Calculated properties

transition state for diffusion of C into the stepped Rh(211) surface, 1.4 C atoms/nm², between its most stable site up to 2.15 Å deep and that 2.15 to 4.3 Å deep by rev-vdW-DF2 -> lower of the two C vibrational frequencies perpendicular to the path (host atoms fixed) 749 cm⁻¹, frozen-host vibration frequency of the carbon atom for the harder of its two modes transverse to the path 819 cm⁻¹